Calculated properties

Compound  System  Theory  Remark  Result
a-InGaZnO (In:Ga:Zn = 1:2:1)  O atom (bonded to 3 In and 1 Zn; 3.31 Å from the defect) at an O vacancy holding one H (charge +1; as H on metal; the missing O was bonded to 1 In and 2 Zn; nearest metals Zn at 1.9 Å, In at 1.9 Å, Zn at 1.9 Å, Ga at 3.5 Å and Ga at 3.7 Å)  LAK on r²SCAN geometries  such values missed their lab check; a learned potential made the glass; includes a lasting rearrangement of the glass  nuclear quadrupole coupling constant C_Q of ¹⁷O 1.86 MHz
interstitial oxygen near the interfaces of a Hf$_{0.5}$Zr$_{0.5}$O$_2$/SiO$_2$ bilayer dielectric on Si(001)  0.1 Å into the Si from interface 4, the lower (001) face of Si against SiO2, bonded to 2 Si at charge 0, bonded to 2 Si at charge -2, Fermi level at the VBM of Si, against O2 molecules  r2SCAN  one site in one model; the defect moves or rebonds away from this site; not converged with the cell's size; not checked against measurements  defect formation energy in charge state -1 -2.57 eV